Simulation summary

compound  case  functional  remark  result
atomic H adsorbed on Mo(110) precovered with 24.0 B per nm²  1.75 nm² cell  r2SCAN+rVV10//rev-vdW-DF2  the same calculation in rev-vdW-DF2 missed its lab check on clean surfaces; the search may have missed a lower arrangement of the layer  E_form (ref. H2(g)) -0.75 eV
cleavage of the N,N'-dimethylacetamidinate ligand from adsorbed AlH(Me-amd) on Al/Ir-terminated IrAl(110) (both fragments remaining adsorbed)  Me-amd: N,N'-dimethylacetamidinate  harmonic transition-state theory on r2SCAN+rVV10//rev-vdW-DF2  the same calculation in rev-vdW-DF2 missed its lab check on barriers; a bond is so stretched that an adsorbate may be little more than its pieces  base-10 logarithm of the forward reaction rate constant in s⁻¹ at 200 °C -4.3; base-10 logarithm of the forward reaction rate constant in s⁻¹ at 300 °C -1.9; base-10 logarithm of the forward reaction rate constant in s⁻¹ at 400 °C -0.2
amorphous InGaZnO4  O atom (bonded to 1 In and 2 Ga; 2.80 Å from the defect) at an O vacancy (charge +2; the missing O was bonded to 2 In and 1 Ga; nearest metals Ga at 2.1 Å, In at 2.5 Å, In at 2.5 Å, Ga at 2.6 Å and Ga at 3.3 Å)  r2SCAN  such values missed their lab check; a learned potential made the glass  C_Q(¹⁷O) 5.51 MHz; electric-field-gradient (EFG) asymmetry η 0.20
fluorinated anatase TiO2(101), with 10.3 F per nm²  reaction Ti* + 4 F* + 4 Sn(acac)2(g) → Ti vacancy + Ti(acac)4(g) + 4 SnF(acac)(g) at a top Ti atom (originally bonded to 4 O and 2 F), 1.16 nm² cell  r2SCAN+rVV10  this method missed its lab check on which materials etch  energy change of the overall reaction per etched atom 4.15 eV
F* on Ru(0001) with 23.6 pre-adsorbed B* per nm²  A = 1.02 nm²  rev-vdW-DF2  the surface itself rearranges; the layer rearranges into a lower form than its reference; the search may have missed a lower arrangement of the layer  sum of net atomic Bader charges over the adsorbate -0.83 e; change in surface work function after adsorption 0.18 eV; highest unscaled harmonic adsorbate frequency ω_max 716 cm-1
vacuum-separated ZrO2 (011) slab containing 4 cation planes and constructed from the non-centrosymmetric orthorhombic structure (space group Pca2_1)  polar direction c, 38 Å² surface cell with 1 H⁺ attached to the negative face and 1 OH⁻ to the positive face  r2SCAN+rVV10  not checked against measurements  effective coordination number in cation layer 1, counted from the positively polarized surface 5.6; effective coordination number in cation layer 2, counted from the positively polarized surface 6.4; effective coordination number in cation layer 3, counted from the positively polarized surface 6.6; effective coordination number in cation layer 4, counted from the positively polarized surface 5.2
(101)-oriented α-cristobalite SiO2 with a single-silanol surface concentration of 4.9 × 10¹⁴ cm⁻²  Hf atom (in C6H19HfN4; bonded to 3 N, and to 2 O of the surface) of the adsorbed product of the step O-Hf(NEtMe)3* + N2H4 → O-Hf(NEtMe)2(NHNH2)* + HNEtMe (earlier: Hf(NEtMe)4 binds at O-H and loses NEtMe as HNEtMe), at a coverage of 0.61/nm²  HSE06 ΔSCF on r2SCAN+rVV10 geometries  its lab check passed, but had no case like this; its calibration, in a metal, may not carry over; the product may have lower forms; less sure for a transition metal in a compound  Hf 4f7/2 XPS binding energy referred to the vacuum level of the surface before adsorption and calibrated to a single measured peak 21.16 eV
H-terminated Si(100)-(2×1), one H per dimer atom  etch step (*Si)2(*SiH)SiH + F2(g) → (*Si)2(*SiH)SiF + HF(g) (F2 replacing H), cell area 1.18 nm²  HSE06-D3(BJ)//r2SCAN+rVV10  r2SCAN+rVV10 missed its lab check on barriers; a lower path may exist; no saddle was found  effective barrier including desorption, defined as the largest rise from any state to a later state 0.33 eV